## HfNi2B2 [Fmmm, no. 69]
HSE12s results
calculated band gap: 0.00 eV

## Ba3SiS4O [R3m, no. 160], at the lattice parameters of Ba3GeS4O
MN12-SX results
calculated band gap: 3.52 eV

## AlBN2 [R3m]
LDA results
calculated band gap: 3.16 eV

## GeC [P42/mnm, no. 136]
DD-RSH-CAM results
calculated band gap: 3.16 eV

## Ga3AlN2Sb2 [Cmm2, no. 35]
HISS results
calculated band gap: 0.00 eV

## Ba2Zn3Si [P-6m2, no. 187]
HISS+SOC results
calculated band gap: 0.00 eV

## CsMg4PAs2 [P4/mmm, no. 123], under 3 GPa pressure
PBEsol results
calculated band gap: 0.89 eV

## CdSnTe2 [R-3m, no. 166], at the lattice parameters of MgSnTe2
WC results
calculated band gap: 0.00 eV

## PbSn2ZnS4 [Cm, no. 8], +1.5% isotropic strain within the (100) plane
HSEsol results
calculated band gap: 1.40 eV

## HgBe5S3Se3 [P3m1, no. 156]
evGW0@r2SCAN results
calculated band gap: 2.62 eV

## YScCuAg [P4mm, no. 99], at the lattice parameters of YScAuAg
HISS+SOC results
calculated band gap: 0.00 eV

## Al2SnSe [I-42d, no. 122], at the lattice parameters of Al2SnTe
LDA results
calculated band gap: 0.45 eV

## Sr3Al2S6 [I4/mmm]
vdW-DF-cx results
calculated band gap: 0.00 eV

## Ga4SiO8 [C2/m, no. 12], +3% isotropic strain within the (001) plane
HISS results
calculated band gap: 5.30 eV

## HfZr2Nb6Mo3 [Cmmm, no. 65]
HSE06 results
calculated band gap: 0.00 eV

## PbSnSeS [Pmm2, no. 25], +3% isotropic strain within the (100) plane
r2SCANh results
remark: doubtful
calculated band gap: 0.36 eV